Computed values

bare Ir(111) surface, Cl atom (bonded to Ta) of intact adsorbed TaCl5, adsorbed at an areal density of 0.98/nm² by r²SCAN ΔSCF on r²SCAN+rVV10 geometries (remark: not checked against measurements; a charge-transfer final state, so the main line may lie higher) → Cl 2p3/2 binding energy shift relative to Cl bonded to Ta in gas-phase TaCl5 (2.27 Å from its heavy neighbor), with the adsorbate-free surface's work function added -2.79 eV, final-state (screening) part of the Cl 2p3/2 shift (relative to Cl bonded to Ta in gaseous TaCl5, 2.27 Å from its heavy neighbour, after adding the adsorbate-free surface's work function) -2.00 eV
a-HfO2 slab with 6.7 surface OH per nm², reaction GeH4 → GeH3* + H* (with the H going to the surface's O), 1.19 nm² supercell by r²SCAN+rVV10 (remark: this method missed its lab check on barriers; one patch of a glass that a learned potential made; other bonds change too) → energy barrier with respect to the adsorbed state 0.87 eV, ETS − E(separated reactants) 0.46 eV
Si (Fd-3m, cubic), interstitial N at the Lomer edge dislocation, Burgers vector 1/2⟨110⟩, line along ⟨110⟩, glide plane (001), core structure: 5/7 ring, one defect per 15.4 Å of line by r2SCAN (remark: not checked against measurements; the crystal between the cell's cores is strongly sheared) → charge transition level ε(+1/-1) at the dislocation core, relative to the bulk VBM 0.26 eV, (+1/0) transition level above the bulk valence band maximum for the defect in bulk material 0.24 eV, (0/-1) transition level above the bulk valence band maximum for the defect in bulk material 0.57 eV
Sn_Mo in free-standing monolayer 2H-MoTe2 by rev-vdW-DF2 (remark: such values missed their lab check) → transition level ε(0/+) measured from the VBM 0.01 eV, transition level ε(0/+) measured down from the CBM 1.10 eV, vacuum-referenced (+1/0) charge transition level -5.07 eV, transition level ε(-/0) measured from the VBM 0.60 eV, transition level ε(-/0) measured down from the CBM 0.51 eV, vacuum-referenced (0/-1) charge transition level -4.48 eV
BN (F-43m), interstitial H, charge +1, Cs symmetry, local vibrational mode: the 2nd highest of 2, a bend or wag of H across its bond to N by RPBE at r²SCAN's lattice → harmonic frequency ω 1526 cm⁻¹
glassy TiO2, reaction Ti-O + HF → Ti-F + H-O of one molecule with one Ti-O bond, reaction product for a single bond of length 1.88 Å selected for low TS energy, target Ti bound to 6 O, departing O bound to 3 Ti at 94° and 131° from the bond by r²SCAN+rVV10 (remark: a learned potential made the glass; other bonds change too; the attacked bond doesn't fully break) → interatomic distance from the attacked Ti center to the leaving-group O 2.13 Å, distance from the molecule-derived F to the attacked Ti site 1.81 Å, separation between the incoming molecule's F and the transferred H 2.41 Å, distance of the transferred hydrogen atom from the leaving oxygen atom 0.97 Å
CCN* → CN* + C* on Al/Sc-terminated Al3Sc(111) by rev-vdW-DF2 (remark: this method missed its lab check) → barrier height from the adsorbed reactant to the transition state 1.53 eV
Co(CH3CH(CH3)NC(CH2)NCH(CH3)CH3)(iPr-amd) adsorbed on Si-terminated CoSi2(111), iPr-amd: N,N'-diisopropylacetamidinate by RPBE//rev-vdW-DF2 (remark: the same calculation in rev-vdW-DF2 missed its lab check) → reaction energy to form it from solid cobalt and gaseous CH4, NH3 and H2 19.14 eV
Ta2N (P-31m), Mo on Ta's site by optB86b-vdW on r²SCAN geometries (remark: not checked against measurements) → heat of solution of molybdenum (references: bulk Mo and bulk Ta) 0.97 eV
the gas-phase dissociative ionization e⁻ + PtBr3 → PtBr2 + Br⁺ + 2 e⁻ by B2GP-PLYP-D3(BJ)//ωB97X-D3(BJ) (remark: not checked against measurements) → thermodynamic threshold energy at 0 K 13.39 eV
gaseous BCl3(NHMe2), name: trichloro(dimethylamine)boron by ωB97X-D3(BJ) → zero-point energy EZP 2.885 eV
SiHN(C(CH3)(NCH(CH3)2))(CH(CH3)2)* → iPr-amd* + SiH* on Co(0001), iPr-amd: N,N'-diisopropylacetamidinate by harmonic transition-state theory on r²SCAN+rVV10//rev-vdW-DF2 (remark: the same calculation in rev-vdW-DF2 missed its lab check on barriers; its magnetic state may differ from rev-vdW-DF2's) → log10 k_fwd (s⁻¹) at 200 °C 9.3, log10 k_fwd (s⁻¹) at 300 °C 9.8, log10 k_fwd (s⁻¹) at 400 °C 10.2, log10(k_rev/s⁻¹) at 300 °C, per site at unit coverages 8.7
pristine TiN(100), reaction MoOCl4 → MoOCl3* + Cl* at a full inhibitor layer of ethanol (bound by EtOH → C2H5O* + ½ H2; 6.7 per nm²), 1.78 nm² surface unit cell, gas-phase pressure of 10 Pa by transition-state theory on rev-vdW-DF2//r²SCAN+rVV10 (remark: not checked against measurements; a product has no bond to the surface, and might desorb; each molecule is taken to wait as the bound ion; with estimated vibrations) → log kb (base 10, backward reaction, s⁻¹) at 400 °C 7.9
gaseous Zn(acac), name: (acetylacetonato)zinc by binary-encounter-Bethe (BEB) theory on Hartree-Fock orbitals with an ωB97M-V threshold (remark: not checked against measurements) → k_ion (Maxwellian electrons, kBT = 2 eV) 7.1e-16 m³/s, k_ion (Maxwellian electrons, kBT = 3 eV) 4.1e-15 m³/s, k_ion (Maxwellian electrons, kBT = 5 eV) 2.2e-14 m³/s, k_ion (Maxwellian electrons, kBT = 10 eV) 1.1e-13 m³/s
O-deficient site (V_O) with added F close to the a-HfO2/a-SiO2 interface, in the amorphous HfO2, 0.3 Å away from interface 1 by r2SCAN (remark: one site in one model; a lower structure may be missing; its depth differs with its charge; not checked against measurements) → EB, positive when bound, relative to interstitial F 4.8 Å deep in amorphous SiO2, EF = E_VBM of amorphous HfO2 2.45 eV, E_bind (> 0 if bound) relative to interstitial F 4.8 Å into amorphous SiO2, EF at mid-gap (a-HfO2) 3.54 eV
4H-SiC, Al on the Si site complexed with a vacancy on the C sublattice, 4H phase, S = 1/2 center at the Si h site and C k site, net charge -2 e, local symmetry close to Cs by HSE06 → total spin population on the Al atoms 0.10 electrons, total spin population on the C atoms 0.29 electrons, total spin population on the Si atoms 0.61 electrons
reaction Ni(Me-amd)* → Ni* + Me-amd* on Al/Ni-terminated NiAl(110) precovered with 4.3 CN per nm², 0.94 nm² cell, Me-amd: N,N'-dimethylacetamidinate by r²SCAN+rVV10//rev-vdW-DF2 (remark: the same calculation in rev-vdW-DF2 missed its lab check on clean surfaces' barriers; the saddle has no imaginary mode on a rigid slab; the layer rearranges into a higher form than its reference, and a lower one may exist; the search may have missed a lower arrangement of the layer) → coverage-induced shift of the transition-state energy from its clean-surface value, both relative to the gas phase -0.63 eV
a-Si3N4 surface bearing 4.3 NH2 groups and 4.3 NH groups per nm², reaction N-H* + MoCl5 → N-MoCl4* + HCl at a full inhibitor layer of benzotriazole (bound by benzotriazole + NH2* → C6H4N3* + NH3; 3.4 per nm²), 1.16 nm² supercell by r²SCAN+rVV10 (remark: not checked against measurements; its edge-sharing tetrahedra may be unusually reactive; one patch of a glass that a learned potential made; other bonds change too; the by-product is still bonded; the slab has a lower form) → energy change on going from the separated reactants to an intermediate that retains the by-product 0.48 eV
(11-24)[1-100] symmetric tilt grain boundary of hcp Re by r²SCAN + Landauer transport (remark: this method missed its lab check; may not be converged) → areal resistance 1.12 fΩ m², average reflection probability R 60.1 %, Landauer conductance per unit area 0.5361 ×10¹⁵ S/m²
the gas-phase reaction Pd(iPrCp)2 → Pd(iPrCp) + iPrCp by a collision-limit estimate on ωB97M(2)//PBE0-D3(BJ) (remark: not checked against measurements; a ground state's spin is unsure) → log10 k∞ (s⁻¹), upper bound, 200 °C -8.9, log10 k∞ (s⁻¹), upper bound, 300 °C -3.6, log10 k∞ (s⁻¹), upper bound, 400 °C 0.1
clean copper (111) surface, ordered monolayer of the phosphonic acid C4H11O3P (R-PO(OH)2 → RPO3* + H2, R = butyl), coverage 5.21 molecules nm⁻², 2 per surface cell by r²SCAN+rVV10 on rev-vdW-DF2 geometries (remark: not checked against measurements) → work function of the bare surface 4.95 eV
Ni_4 on the (101) surface of α-cristobalite SiO2 bearing 4.9 F atoms per nm², lowest-energy flat-lying configuration by r²SCAN+rVV10 → minimum Ni–Ni distance within the cluster 2.19 Å, nearest-neighbor distance to a surface F atom 1.96 Å, Σq_Bader over the cluster atoms 0.54 e, μ_spin(cluster), Hirshfeld 2.0 μ_B, cluster/support interaction energy with the isolated cluster kept at its adsorbed geometry (positive for attraction) 1.24 eV
single Sn_Ru defect on a site 0.8 Å under the stepped (10-15) surface of Ru by rev-vdW-DF2 → z(Sn) − z(top atoms of clean surface) -0.16 Å, off-centre displacement of the tin atom 0.67 Å, minimum Sn–Ru interatomic distance 2.77 Å, Bader charge on Sn 0.40 e, maximum relaxation distance of any host atom 0.07 Å
a-Al2O3 slab with 7.2 surface OH per nm², reaction O-H* + Mo(PhEt)2 → O-Mo(PhEt)(PhEt·H)* (Mo(PhEt)2 = bis(ethylbenzene)molybdenum) at a full inhibitor layer of aniline (bound by aniline + OH* → C6H6N* + H2O; 4.5 per nm²), 1.11 nm² surface unit cell, gas-phase pressure of 10 Pa by transition-state theory on rev-vdW-DF2//r²SCAN+rVV10 (remark: not checked against measurements; a structure isn't fully relaxed; a surface atom is drawn up, over an unknown barrier; crowded by its periodic images; from a constrained structure, not a true saddle; one patch of a glass that a learned potential made; the slab has a lower form; with estimated vibrations) → common logarithm of the forward reaction rate coefficient (per second, from the adsorbed state) at 250 °C -78.9
La-doped polar orthorhombic Hf0.5Zr0.5O2 (Pca2₁) with La on 6.25% of cation sites and charge-compensating vacancies on 1.56% of O sites, Hf15Zr15La2O63 SQS supercell, one configuration, matched to the polar phase's (001) plane at +1% biaxial strain, own lowest-energy orientation by r2SCAN (remark: not checked against measurements) → energy relative to the polar o-phase (Pca2_1) film -5.2 meV per formula unit
gas-phase reaction SiCl2F2 → SiClF2 + Cl by rev-vdW-DF2//PBE0-D3(BJ) → enthalpy of reaction at 298 K 458.6 kJ/mol
pseudomorphic Zn on monolayer WSe2, 1 monolayer by r²SCAN+rVV10 → E_vac − EF 3.91 eV, shortest interfacial bond length to substrate Se 3.39 Å, atoms-in-molecules (AIM) charge per atom of the first layer 0.05 e, magnitude of the Hirshfeld spin moment per top-layer atom 0.00 μ_B
reaction SiH2Cl2(a) → SiH2Cl(a) + Cl(a) on IrSi(011), Si termination, b < a < c axis convention by rev-vdW-DF2 (remark: not checked against measurements) → ΔE of reaction with adsorbates at infinite separation -1.77 eV
hexagonal wurtzite Al0.75Sc0.25N with 4.17% anion-site P doping, zero stress, single Al36Sc12P2N46 SQS, monodomain state by r2SCAN (remark: not checked against measurements) → piezoelectric tensor component e33 1.96 C m⁻², piezoelectric tensor component e31 -0.60 C m⁻², piezoelectric tensor component e15 -0.23 C m⁻², effective piezoelectric stress coefficient e31,f of a clamped film -1.47 C m⁻²
gas-phase reaction Fe(dmap)2 + H2O → Fe(OH)(dmap) + Hdmap, dmap: 1-dimethylamino-2-propoxo by r²SCAN-D4//PBE0-D3(BJ) (remark: not checked against measurements; a ground state's spin is unsure) → enthalpy of reaction at 298 K 57.0 kJ/mol
intermediate in the aqueous cleavage of the Ta-N bond of TaO(OH)2-NHTaO(OH)2 (a cluster model of the oxidised surface of a nitride of Ta) by HF, 3 further explicit waters, etchant at 1 mol/L, a path on which the metal first binds the new group; at this point: with the bond whole and a new group other than water on the metal by ωB97M-V/SMD//B3LYP-D4 → Ta-N Wiberg bond order (bond to the leaving group) 0.66, IAO partial charge of the central Ta 1.98 e, IAO charge q(N) of the leaving atom -1.00 e, bond order (Wiberg) of the new Ta–F linkage 0.60
H at an O vacancy site in amorphous In Zn oxide with In and Zn in the atomic ratio 2:1, q = -1, H–In = 1.91 and 1.93 Å, nearest O at 2.67 Å from H by r2SCAN (remark: a learned potential made the glass; this method's wavenumbers just missed their lab check) → largest harmonic wavenumber of the hydrogen vibrations 1274 cm⁻¹, Bader charge of H -0.45 e